Relaxed structures from a DFT study of Ga on As's site near the interface of Al2O3 on cation-terminated In0.5Ga0.5As(001)

They can include metastable forms and reference structures, such as a clean host or a free molecule. Learned potentials proposed many of the starting structures, and made any amorphous part.

A periodic cell (Al58As47Ga29H2In28O98, charge +2), relaxed in r2SCAN:
262
Lattice="11.849 0 0 0 11.7451 0 0.4268 0.5867 31.418" pbc="T T T"
In 6.46 5.831 0.057
O 8.318 11.043 0.124
In 5.649 0.922 0.284
Ga 8.749 3.273 0.332
In 11.406 6.762 0.279
Ga 2.981 3.295 0.548
Ga 9.311 0.855 0.562
Ga 9.059 9.413 0.907
Ga 3 9.218 0.96
As 10.236 4.799 1.635
As 4.537 4.814 1.66
As 7.579 7.608 1.739
As 1.596 7.464 1.827
As 1.708 1.668 1.906
As 4.534 10.77 1.907
As 10.588 10.888 2.088
In 5.989 2.903 2.803
In 11.862 3.244 3.095
In 5.978 9.049 3.233
Ga 3.081 6.069 3.278
Ga 8.887 6.122 3.262
Ga 3.072 0.283 3.424
In 0.208 9.008 3.447
Ga 9.27 11.742 3.875
As 7.514 4.482 4.516
As 4.483 1.797 4.713
As 1.657 4.612 4.659
As 4.368 7.619 4.711
As 10.277 7.588 4.723
As 10.36 1.891 4.819
As 7.528 10.441 4.855
As 1.722 10.556 4.85
In 5.994 6.032 6.061
Ga 3.06 3.206 6.17
Ga 8.887 3.266 6.221
In 0.093 6.121 6.169
In 0.096 0.299 6.272
In 5.978 0.306 6.259
Ga 8.955 8.998 6.288
Ga 3.057 9.058 6.274
As 4.398 4.673 7.627
As 10.316 4.684 7.644
As 7.547 7.509 7.629
As 1.713 1.765 7.679
As 7.605 1.75 7.689
As 1.663 7.592 7.665
As 4.413 10.537 7.698
As 10.317 10.534 7.661
Ga 8.968 0.26 9.144
In 5.986 3.222 9.142
In 11.911 3.205 9.137
Ga 3.043 6.128 9.111
Ga 8.963 6.131 9.126
In 5.998 9.03 9.139
In 11.909 9.065 9.144
Ga 3.041 0.262 9.152
As 4.401 1.741 10.592
As 10.337 1.714 10.602
As 1.657 4.704 10.571
As 7.605 4.689 10.589
As 4.403 7.555 10.594
As 10.324 7.576 10.595
As 7.605 10.516 10.573
As 1.647 10.551 10.581
In 6.046 0.291 12.043
Ga 3.018 3.232 12.015
Ga 8.979 3.224 12.038
Ga 2.995 9.034 11.993
Ga 8.951 9.036 12.048
In 11.924 0.252 12.113
In 6.034 6.142 12.113
In 11.932 6.139 12.111
As 4.389 10.502 13.362
As 1.646 1.829 13.494
As 7.62 1.806 13.5
As 4.399 4.649 13.502
As 10.299 10.478 13.51
As 10.35 4.637 13.559
As 1.656 7.646 13.564
As 7.643 7.593 13.591
Ga 3.071 0.28 14.743
Ga 8.983 0.292 14.898
Ga 3.047 6.125 14.946
In 5.976 9.143 14.912
In 5.958 3.189 15.024
In 11.923 3.222 15.126
Ga 9.01 6.068 15.074
In 11.793 8.99 15.083
As 1.608 10.704 16.187
As 4.487 1.468 16.337
As 7.451 10.772 16.307
As 4.493 7.562 16.387
As 10.362 1.579 16.497
As 7.64 4.543 16.526
As 1.765 4.717 16.494
As 10.366 7.437 16.689
Ga 2.899 9.066 17.4
Ga 8.745 9.117 17.495
Ga 3.073 2.92 17.631
In 6.42 6.446 17.794
In 0.444 0.49 17.992
Ga 8.878 2.828 18
O 1.52 8.019 18.135
In 6.086 0.402 18.279
In 0.492 6.202 18.3
O 7.368 8.171 18.39
O 1.623 2.131 18.584
O 7.847 1.511 18.922
O 4.349 3.353 18.937
H 9.655 3.707 19.015
O 2.804 10.054 19.068
O 8.737 10.178 19.114
O 3.384 6.047 19.497
O 4.345 0.725 19.597
Al 1.348 9.006 19.568
O 5.724 10.267 19.666
O 0.735 4.631 19.759
Al 4.592 4.863 19.777
O 6.093 5.84 19.795
Al 7.215 9.311 19.754
O 11.488 9.341 19.801
O 11.68 11.759 19.921
Al 1.169 2.968 20.068
Al 10.191 10.649 20.099
Al 4.038 10.81 20.127
O 11.812 6.977 20.452
Al 4.397 2.273 20.563
Al 8.036 1.503 20.738
O 11.492 2.506 20.843
O 6.297 2.241 20.902
O 2.286 8.352 20.923
Al 3.117 6.845 20.978
O 9.6 0.51 21.09
O 2.626 2.953 21.076
Al 0.486 5.534 21.233
O 7.211 8.239 21.202
Al 11.014 8.352 21.312
O 4.772 4.062 21.375
Al 6.229 6.734 21.355
O 9.611 9.57 21.41
O 8.591 3.126 21.497
Al 11.462 0.822 21.565
O 3.195 10.658 21.784
Al 10.317 3.308 21.942
Al 6.744 3.733 21.896
O 7.377 11.975 21.935
O 2.15 5.691 21.984
O 4.575 6.939 21.973
O 4.332 1.241 22.169
O 10.98 4.939 22.216
O 1.264 0.965 22.371
Al 3.112 4.107 22.414
O 6.96 5.475 22.377
Al 2.169 9.278 22.444
O 9.909 7.41 22.461
Al 8.517 8.588 22.494
O 0.351 9.065 22.485
Al 6.013 1.144 22.602
Al 9.018 11.527 22.796
Al 2.895 12.149 22.79
O 10.903 11.48 23.003
O 11.019 2.444 23.318
O 6.54 2.759 23.361
Al 10.278 6.034 23.467
O 1.643 3.779 23.573
O 2.913 8.126 23.598
Al 1.02 2.12 23.741
O 4.183 4.761 23.722
O 8.577 10.004 23.672
Al 3.86 6.591 23.769
O 7.659 7.717 23.849
Al 11.804 10.221 23.784
O 8.894 1.2 23.948
Al 7.275 6.026 24.073
O 1.774 10.327 24.063
O 8.972 5.207 24.295
O 6.212 0.537 24.394
O 2.843 1.27 24.355
O 11.729 6.381 24.453
Al 7.399 1.842 24.568
Al 1.188 5.147 24.658
O 5.342 6.863 24.688
Al 10.335 1.764 24.933
Al 2.383 8.964 25.063
Al 8.202 8.967 25.101
O 12.128 1.534 25.217
Al 5.08 4.589 25.239
O 2.615 6.032 25.184
O 10.979 9.537 25.185
O 6.818 4.818 25.295
O 6.388 9.589 25.378
O 9.444 7.599 25.657
Al 11.36 7.759 25.722
Al 3.787 1.405 25.835
Al 8.563 4.203 25.799
Al 5.423 8.204 25.84
Al 6.183 11.272 25.842
O 10.272 3.416 25.944
O 7.892 2.552 26.047
O 4.63 3.006 26.023
O 1.108 4.327 26.247
O 1.219 8.338 26.22
O 3.731 8.739 26.176
O 9.797 0.56 26.288
Al 10.275 10.543 26.617
O 4.669 11.782 26.559
Al 0.827 1.002 26.741
O 8.579 9.781 26.698
O 4.515 5.366 26.845
Al 2.637 5.219 26.878
O 12.158 11.124 26.878
O 2.484 1.384 27.096
Al 11.575 3.653 27.137
O 11.101 6.527 27.104
O 6.545 7.574 27.115
Al 9.331 6.703 27.163
O 7.044 12.043 27.259
Al 8.501 1.372 27.41
O 8.618 5.115 27.377
Al 2.653 8.073 27.545
Al 4.782 3.636 27.784
O 11.72 2.022 27.862
O 1.925 6.48 27.941
Al 5.564 6.383 28.105
Al 7.624 8.986 28.073
O 10.824 9.472 28.131
O 3.02 3.965 28.215
O 4.181 7.577 28.406
Al 0.512 10.239 28.35
Al 5.558 11.906 28.394
O 4.882 2.021 28.51
Al 12.123 6.234 28.471
O 8.834 7.612 28.539
O 6.01 9.863 28.496
O 8.407 2.688 28.631
O 6.099 4.667 28.568
Al 3.213 1.482 28.708
O 12.079 4.467 28.738
O 2.033 9.395 28.66
Al 7.835 4.276 28.803
O 9.413 12.145 28.818
Al 11.001 1.052 29.162
O 3.825 11.631 29.158
Al 5.178 8.615 29.431
Al 1.775 3.84 29.494
Al 9.99 8.623 29.467
O 12.238 11.551 29.512
O 8.435 9.71 29.582
O 6.218 7.215 29.727
O 11.429 7.245 29.688
O 2.062 2.116 29.855
Al 2.956 10.324 29.852
Al 8.184 11.408 29.859
O 6.573 12.138 29.957
O 8.131 4.837 30.552
O 4.137 9.267 30.661
O 11.099 1.79 30.763
O 2.17 4.703 30.932
O 10.509 8.985 31.174
In 1.137 0.861 31.349
H 4.578 2.801 31.261
O 2.177 10.779 31.355

A periodic cell (Al58As47Ga29H2In28O98, charge +1, net moment 1 μB), relaxed in r2SCAN:
262
Lattice="11.849 0 0 0 11.7451 0 0.4268 0.5867 31.418" pbc="T T T"
In 5.59 0.921 0.005
In 6.433 5.831 0.076
O 8.348 11.003 0.073
In 11.315 6.659 0.329
Ga 9.185 0.953 0.426
Ga 2.962 3.367 0.571
Ga 8.082 3.126 0.791
Ga 9.085 9.414 0.902
Ga 3.008 9.251 0.974
As 10.07 4.719 1.661
As 4.473 4.929 1.693
As 1.54 7.528 1.831
As 7.591 7.629 1.756
As 1.692 1.731 1.904
As 4.566 10.851 1.857
As 10.62 10.902 2.051
In 6.222 3.287 2.843
In 11.836 3.33 3.076
In 6.006 9.12 3.207
Ga 3.04 6.182 3.275
Ga 8.955 6.194 3.304
Ga 3.134 0.399 3.388
In 0.211 9.125 3.443
Ga 9.327 11.802 3.83
As 4.61 1.936 4.602
As 1.664 4.675 4.653
As 7.566 4.703 4.698
As 4.374 7.718 4.709
As 10.372 1.957 4.825
As 10.329 7.675 4.756
As 7.569 10.514 4.827
As 1.778 10.66 4.828
Ga 3.133 3.279 6.102
In 5.997 6.207 6.143
In 6.013 0.402 6.199
In 0.125 6.184 6.174
In 0.138 0.384 6.253
Ga 8.923 3.343 6.261
Ga 8.99 9.084 6.285
Ga 3.084 9.157 6.262
As 1.777 1.848 7.648
As 4.415 4.747 7.629
As 7.627 1.808 7.696
As 10.363 4.754 7.677
As 7.59 7.635 7.684
As 1.698 7.669 7.663
As 4.458 10.634 7.679
As 10.358 10.618 7.66
Ga 3.075 0.336 9.132
Ga 9 0.326 9.142
In 6.008 3.289 9.13
In 11.968 3.265 9.128
Ga 3.061 6.193 9.108
Ga 8.993 6.201 9.139
In 11.936 9.129 9.133
In 6.021 9.14 9.155
As 4.428 1.805 10.595
As 10.378 1.777 10.597
As 7.629 4.746 10.592
As 1.69 4.764 10.585
As 4.431 7.624 10.588
As 10.357 7.644 10.607
As 1.68 10.613 10.572
As 7.641 10.595 10.596
In 6.066 0.356 12.049
Ga 3.044 3.283 12.02
Ga 9.007 3.275 12.032
Ga 3.015 9.086 11.986
In 11.948 0.299 12.104
In 6.052 6.198 12.104
In 11.953 6.19 12.112
Ga 8.975 9.093 12.056
As 4.412 10.547 13.361
As 1.669 1.87 13.497
As 7.649 1.856 13.507
As 4.425 4.701 13.508
As 10.326 10.528 13.519
As 10.372 4.684 13.563
As 7.665 7.636 13.594
As 1.68 7.691 13.568
Ga 3.087 0.312 14.744
Ga 8.999 0.331 14.904
Ga 3.061 6.161 14.949
In 5.987 9.175 14.909
In 5.977 3.23 15.022
In 11.938 3.254 15.122
Ga 9.025 6.105 15.076
In 11.808 9.021 15.083
As 1.628 10.727 16.193
As 4.508 1.498 16.331
As 7.469 10.794 16.311
As 4.508 7.592 16.393
As 10.378 1.614 16.504
As 7.66 4.57 16.533
As 1.78 4.742 16.498
As 10.384 7.464 16.694
Ga 2.904 9.079 17.407
Ga 8.753 9.129 17.498
Ga 3.077 2.932 17.624
In 6.422 6.457 17.799
In 0.442 0.496 17.992
Ga 8.888 2.849 18.009
O 1.529 8.027 18.142
In 6.094 0.409 18.273
In 0.501 6.206 18.313
O 7.379 8.177 18.394
O 1.631 2.132 18.576
O 7.864 1.515 18.918
O 4.353 3.349 18.937
H 9.65 3.728 19.034
O 2.809 10.054 19.083
O 8.743 10.178 19.123
O 3.38 6.035 19.504
O 4.35 0.715 19.589
Al 1.358 9.01 19.578
O 5.729 10.256 19.677
O 0.736 4.618 19.762
Al 4.594 4.856 19.781
O 6.092 5.836 19.797
Al 7.222 9.307 19.764
O 11.496 9.324 19.817
O 11.688 11.744 19.922
Al 1.17 2.955 20.066
Al 10.2 10.632 20.108
Al 4.049 10.802 20.135
O 11.805 6.952 20.456
Al 4.399 2.264 20.554
Al 8.047 1.482 20.731
O 11.494 2.488 20.838
O 6.302 2.22 20.892
O 2.285 8.337 20.931
Al 3.112 6.827 20.988
O 9.61 0.488 21.092
O 2.627 2.932 21.072
Al 0.479 5.511 21.242
O 7.21 8.219 21.204
Al 11.015 8.328 21.32
O 4.773 4.042 21.373
Al 6.228 6.715 21.366
O 9.608 9.545 21.413
O 8.593 3.101 21.496
Al 11.462 0.804 21.576
O 3.2 10.636 21.794
Al 10.319 3.281 21.945
Al 6.746 3.706 21.896
O 7.38 11.94 21.907
O 2.146 5.668 21.988
O 4.572 6.91 21.979
O 4.334 1.223 22.152
O 10.974 4.912 22.225
O 1.266 0.939 22.366
Al 3.106 4.08 22.416
O 6.958 5.445 22.378
O 9.908 7.38 22.464
Al 8.515 8.554 22.497
O 0.35 9.031 22.495
Al 2.168 9.255 22.46
Al 6.017 1.114 22.576
Al 9.018 11.484 22.789
Al 2.9 12.138 22.778
O 10.904 11.438 23.002
O 11.018 2.395 23.306
O 6.54 2.723 23.352
Al 10.263 6.003 23.481
O 1.631 3.748 23.564
O 2.911 8.093 23.602
Al 1.022 2.083 23.746
O 4.176 4.719 23.726
O 8.566 9.965 23.674
Al 3.85 6.551 23.778
O 7.661 7.669 23.842
Al 11.794 10.179 23.8
O 8.888 1.163 23.928
Al 7.267 5.982 24.083
O 1.763 10.284 24.08
O 6.205 0.489 24.348
O 2.836 1.252 24.343
O 8.962 5.16 24.304
O 11.718 6.342 24.459
Al 7.392 1.794 24.556
Al 1.177 5.109 24.661
O 5.338 6.817 24.686
Al 10.326 1.716 24.931
Al 2.371 8.916 25.076
Al 8.197 8.912 25.103
O 12.122 1.48 25.209
Al 5.071 4.548 25.25
O 2.603 5.996 25.182
O 10.956 9.483 25.187
O 6.809 4.774 25.304
O 6.373 9.528 25.35
O 9.432 7.53 25.668
Al 11.345 7.71 25.743
Al 3.771 1.367 25.832
Al 8.55 4.153 25.822
Al 5.411 8.153 25.848
Al 6.164 11.214 25.783
O 10.267 3.369 25.941
O 7.887 2.5 26.031
O 4.625 2.958 26.026
O 1.104 4.274 26.237
O 1.204 8.292 26.227
O 3.719 8.684 26.185
O 9.78 0.505 26.263
O 4.648 11.719 26.509
Al 10.252 10.493 26.625
Al 0.813 0.947 26.739
O 8.563 9.716 26.697
O 4.496 5.322 26.842
Al 2.624 5.172 26.884
O 12.139 11.07 26.875
O 2.472 1.335 27.09
Al 11.571 3.607 27.138
O 11.095 6.465 27.112
O 6.537 7.508 27.103
Al 9.324 6.624 27.177
O 7.023 11.981 27.18
Al 8.467 1.312 27.396
O 8.61 5.036 27.417
Al 2.637 8.023 27.56
O 11.706 1.969 27.848
Al 4.769 3.586 27.794
O 1.905 6.431 27.941
Al 5.554 6.337 28.118
Al 7.606 8.904 28.07
O 10.81 9.408 28.126
O 3.008 3.915 28.215
Al 5.54 11.783 28.323
O 4.162 7.522 28.416
O 5.974 9.791 28.434
Al 0.492 10.185 28.354
O 4.869 1.964 28.519
Al 12.109 6.179 28.494
O 8.826 7.54 28.541
O 8.308 2.601 28.634
O 6.073 4.624 28.567
Al 3.197 1.428 28.711
O 12.078 4.411 28.729
O 2.014 9.343 28.67
O 9.412 12.079 28.773
Al 7.8 4.206 28.882
O 3.81 11.565 29.11
Al 10.996 0.995 29.152
Al 5.15 8.581 29.431
Al 1.766 3.793 29.504
Al 9.982 8.554 29.472
O 12.234 11.502 29.505
O 8.417 9.635 29.559
O 6.219 7.202 29.715
O 11.408 7.185 29.705
Al 8.202 11.329 29.831
O 6.57 11.992 29.84
O 2.052 2.069 29.863
Al 2.926 10.296 29.857
O 7.958 4.737 30.649
O 11.069 1.752 30.733
O 4.123 9.252 30.662
O 2.141 4.711 30.911
O 10.495 8.941 31.171
H 4.568 2.924 31.252
In 1.082 0.855 31.394
O 2.193 10.814 31.357

A periodic cell (Al58As47Ga29H2In28O98, charge +2), relaxed in r2SCAN:
262
Lattice="11.849 0 0 0 11.7451 0 0.4268 0.5867 31.418" pbc="T T T"
In 0.606 0.252 0
H 4.363 2.329 0.047
In 6.473 5.842 0.062
O 8.354 11.021 0.065
In 11.317 6.686 0.326
Ga 9.145 0.996 0.374
Ga 2.86 3.512 0.719
Ga 8.142 3.21 0.828
Ga 9.104 9.437 0.894
Ga 2.976 9.241 0.991
As 10.093 4.752 1.683
As 4.51 4.978 1.714
As 7.614 7.644 1.743
As 4.543 10.887 1.772
As 1.667 1.748 1.904
As 1.522 7.533 1.86
As 10.643 10.913 2.041
In 6.287 3.334 2.872
In 11.835 3.36 3.126
In 6.031 9.161 3.16
Ga 3.052 6.217 3.301
Ga 8.965 6.226 3.326
Ga 3.157 0.439 3.368
In 0.208 9.156 3.469
Ga 9.338 0.095 3.806
As 4.637 1.966 4.582
As 1.681 4.704 4.667
As 7.577 4.753 4.723
As 4.391 7.78 4.684
As 10.372 1.977 4.836
As 10.339 7.697 4.769
As 7.58 10.548 4.797
As 1.801 10.698 4.812
Ga 3.151 3.295 6.105
In 6.024 0.425 6.193
In 0.133 6.207 6.195
In 6.001 6.261 6.152
In 0.155 0.405 6.258
Ga 8.926 3.373 6.278
Ga 8.989 9.111 6.282
Ga 3.093 9.196 6.263
As 1.791 1.872 7.646
As 4.426 4.777 7.618
As 10.364 10.64 7.648
As 7.631 1.829 7.694
As 10.373 4.773 7.685
As 1.712 7.699 7.657
As 7.596 7.671 7.69
As 4.473 10.659 7.676
Ga 9.008 0.345 9.142
Ga 3.084 0.355 9.135
In 0.128 3.281 9.138
In 6.012 3.313 9.131
Ga 3.067 6.213 9.108
Ga 8.998 6.223 9.143
In 11.938 9.149 9.133
In 6.025 9.165 9.168
As 4.435 1.824 10.592
As 10.385 1.79 10.596
As 1.699 4.784 10.583
As 7.635 4.764 10.59
As 4.437 7.639 10.587
As 10.364 7.662 10.605
As 1.687 10.631 10.567
As 7.65 10.616 10.597
Ga 3.049 3.297 12.021
Ga 9.01 3.287 12.032
Ga 3.016 9.098 11.985
In 11.952 0.309 12.106
In 6.07 0.372 12.05
In 6.054 6.21 12.107
In 11.956 6.203 12.113
Ga 8.978 9.106 12.057
As 4.417 10.557 13.354
As 1.672 1.88 13.494
As 7.652 1.868 13.507
As 4.429 4.71 13.508
As 10.33 10.537 13.519
As 10.375 4.693 13.559
As 7.668 7.647 13.593
As 1.683 7.702 13.566
Ga 3.089 0.317 14.739
Ga 8.999 0.336 14.903
Ga 3.062 6.169 14.948
In 5.984 9.179 14.908
In 5.979 3.237 15.023
In 11.937 3.259 15.12
Ga 9.027 6.11 15.075
In 11.807 9.025 15.084
As 1.633 10.726 16.186
As 4.508 1.501 16.327
As 7.47 10.794 16.31
As 4.506 7.595 16.393
As 10.377 1.617 16.502
As 7.665 4.569 16.532
As 1.781 4.743 16.493
As 10.385 7.464 16.692
Ga 2.899 9.077 17.41
Ga 8.745 9.121 17.496
Ga 3.071 2.929 17.618
In 6.416 6.448 17.795
In 0.441 0.49 17.979
Ga 8.885 2.844 18.01
O 1.523 8.022 18.141
In 6.088 0.403 18.265
In 0.501 6.199 18.309
O 7.372 8.167 18.391
O 1.625 2.128 18.571
O 7.858 1.509 18.918
O 4.344 3.342 18.938
H 9.644 3.719 19.044
O 2.796 10.049 19.087
O 8.734 10.165 19.126
O 3.364 6.024 19.51
O 4.346 0.705 19.587
Al 1.352 8.998 19.581
O 5.72 10.245 19.679
O 0.72 4.61 19.763
Al 4.584 4.85 19.781
O 6.083 5.827 19.797
Al 7.21 9.295 19.761
O 11.487 9.313 19.821
O 11.681 11.732 19.91
Al 1.161 2.949 20.059
Al 10.193 10.616 20.099
Al 4.042 10.793 20.134
Al 4.384 2.257 20.542
O 11.811 6.949 20.463
Al 8.042 1.472 20.728
O 6.293 2.211 20.894
O 11.493 2.473 20.852
O 2.287 8.329 20.935
Al 3.104 6.814 20.996
O 9.605 0.477 21.091
O 2.615 2.925 21.068
Al 0.474 5.502 21.243
O 7.202 8.209 21.206
Al 11.012 8.32 21.323
O 4.764 4.036 21.375
Al 6.222 6.703 21.365
O 9.604 9.546 21.424
O 8.583 3.091 21.497
Al 11.461 0.78 21.555
O 3.197 10.63 21.801
Al 10.308 3.274 21.94
Al 6.739 3.703 21.89
O 7.373 11.938 21.916
O 2.141 5.653 22.002
O 4.566 6.883 21.988
O 4.318 1.231 22.146
O 10.966 4.903 22.225
O 1.259 0.933 22.375
Al 3.106 4.061 22.414
O 6.952 5.436 22.381
O 9.903 7.372 22.465
Al 8.508 8.542 22.494
O 0.349 9.022 22.496
Al 2.17 9.243 22.463
Al 6.003 1.123 22.553
Al 9.017 11.466 22.78
Al 2.898 12.131 22.78
O 10.904 11.435 23.005
O 10.994 2.41 23.324
O 6.529 2.725 23.352
Al 10.25 5.991 23.48
O 1.631 3.73 23.567
O 2.913 8.074 23.604
Al 0.973 2.091 23.722
O 8.56 9.954 23.679
O 4.17 4.678 23.753
Al 3.852 6.524 23.779
O 7.665 7.652 23.847
Al 11.792 10.167 23.798
O 8.878 1.137 23.933
Al 7.245 5.969 24.09
O 1.758 10.262 24.091
O 6.164 0.504 24.347
O 8.952 5.146 24.314
O 2.87 1.197 24.364
Al 7.386 1.788 24.541
O 11.711 6.33 24.458
Al 1.172 5.101 24.65
O 5.346 6.801 24.677
Al 10.316 1.7 24.933
Al 2.368 8.892 25.073
Al 8.209 8.887 25.098
O 12.122 1.474 25.2
O 2.596 5.987 25.184
O 10.951 9.464 25.184
Al 5.073 4.476 25.263
O 6.801 4.751 25.316
O 6.372 9.51 25.338
O 9.434 7.51 25.673
Al 11.343 7.691 25.739
Al 6.184 11.195 25.738
Al 3.801 1.315 25.834
Al 8.543 4.134 25.824
Al 5.412 8.135 25.829
O 7.879 2.476 26.028
O 10.255 3.346 25.961
O 4.654 2.896 26.102
O 1.094 4.267 26.232
O 1.203 8.279 26.238
O 3.722 8.664 26.186
O 9.783 12.234 26.266
Al 10.249 10.474 26.615
O 4.677 11.67 26.561
Al 0.825 0.929 26.715
O 8.561 9.686 26.698
O 4.487 5.287 26.843
Al 2.607 5.163 26.876
O 12.142 11.057 26.858
O 2.497 1.275 27.095
Al 11.571 3.596 27.137
O 11.096 6.444 27.115
O 6.537 7.493 27.094
Al 9.328 6.599 27.178
O 7.043 11.924 27.154
Al 8.463 1.296 27.387
O 8.605 5.016 27.425
Al 2.636 8.005 27.552
O 11.741 1.957 27.841
Al 4.75 3.609 27.84
O 1.901 6.418 27.947
Al 5.559 6.326 28.106
Al 7.611 8.861 28.064
O 10.814 9.404 28.124
O 2.972 3.896 28.207
Al 0.501 10.176 28.333
Al 5.585 11.567 28.255
O 4.154 7.486 28.421
O 5.943 9.732 28.424
Al 12.106 6.167 28.499
O 8.833 7.52 28.544
O 8.265 2.573 28.638
O 6.071 4.63 28.586
O 2.044 9.363 28.648
Al 3.165 1.439 28.707
O 4.827 2.053 28.728
O 12.07 4.398 28.741
O 9.421 12.073 28.767
Al 7.8 4.192 28.887
Al 11.012 0.98 29.13
O 3.87 11.606 29.216
Al 5.123 8.535 29.449
Al 1.756 3.788 29.517
Al 9.985 8.55 29.465
O 8.405 9.627 29.547
O 0.411 11.495 29.487
O 6.231 7.199 29.707
O 11.414 7.187 29.705
Al 8.225 11.324 29.832
O 6.574 11.942 29.765
O 2.061 2.066 29.902
Al 2.914 10.297 29.869
O 7.975 4.739 30.648
O 11.059 1.748 30.707
O 4.108 9.247 30.666
In 5.312 1.281 30.927
O 2.162 4.741 30.896
O 10.505 8.961 31.155
O 2.182 10.82 31.362
